* amorphous SiO2 with 4.1 OH per nm², reaction O-H* + Si(nPr)Cl3 → O-SiCl3* + C3H8 (first ligand exchange), 1.45 nm² cell: rev-vdW-DF2//r²SCAN+rVV10 (remark: r2SCAN+rVV10 missed its lab check on barriers; one patch of a glass that a learned potential made) activation barrier (from the adsorbed state) 2.06 eV, transition-state energy (relative to the separated reactants) 1.31 eV, reverse barrier (from the adsorbed products) 2.89 eV, overall barrier (largest rise from any state to a later one, desorption included) 2.06 eV
* clean Si(111)-2×2 with adatoms, reaction SiH3Cl(g) → SiH3* + Cl* (dissociative adsorption; SiH3 goes to the Si rest atom and Cl to the Si adatom) at an adatom and the nearest rest atom (bare Si and bare Si), computational cell spanning 1.54 nm^2: r²SCAN+rVV10 (remark: this method missed its lab check on barriers) activation barrier (from the adsorbed state) 0.15 eV, transition-state energy (relative to the separated reactants) -0.21 eV, reverse barrier 1.91 eV, overall barrier (largest rise from any state to a later one) 0.15 eV
* OH-terminated amorphous HfO2 (6.7 groups/nm²) after MoF6 chemisorption to give MoF5* and F* (optimized product with one O lost from the surface to Mo), reaction MoOF5* + H2 → MoHOF4* + HF, 1.19 nm² periodic slab model: optB88-vdW//r²SCAN+rVV10 (remark: not checked against measurements; a higher saddle may lie on the way; an unconfirmed saddle; one patch of a glass that a learned potential made; the precursor's own reaction is doubtful) activation barrier (from the adsorbed state) 1.34 eV, transition-state energy (relative to the separated reactants) 1.26 eV
* H-covered Si(001)-2×1, with one Ge atom just under the site, reaction Si3H8(g) + H* → SiH3* + Si2H6(g) (exchange with a surface group; the molecule's Si atom gives one of its own H atoms to the leaving group, and takes the surface's) at a surface Si atom, 2.36 nm² cell: HSE06-D3(BJ)//r²SCAN+rVV10 (remark: not checked against measurements; a higher saddle may lie on the way; a lower path may exist) activation barrier (from the adsorbed state) 1.93 eV, transition-state energy (relative to the separated reactants) 1.27 eV, reverse barrier (from the adsorbed products) 2.04 eV, overall barrier (largest rise from any state to a later one, desorption included) 1.93 eV
* amorphous Si3N4 with 4.3×10¹⁴ cm⁻² NH2 and 4.3×10¹⁴ cm⁻² NH, reaction N-H* + Ru(C6H6)(chd) → N-Ru(C6H6)(chd·H)* (Ru(C6H6)(chd) = (benzene)(1,3-cyclohexadiene)ruthenium), 1.16 nm² periodic slab model: rev-vdW-DF2//r²SCAN+rVV10 (remark: r2SCAN+rVV10 missed its lab check on barriers; a lower path may exist; its edge-sharing tetrahedra may be unusually reactive; one patch of a glass that a learned potential made; other bonds change too; the slab has a lower form) activation barrier (from the adsorbed state) 1.74 eV, transition-state energy (relative to the separated reactants) 0.94 eV
* clean Si(001)-2×1, with its top layer of P, reaction 2 P (top layer) → P2(g) + a dimer vacancy (desorption of a group V dimer) at the two atoms of one dimer (bare P and bare P), 2.36 nm² cell: HSE06-D3(BJ)//r²SCAN+rVV10 (remark: not checked against measurements; for the first to leave a perfect terrace; no saddle was found) activation barrier 6.10 eV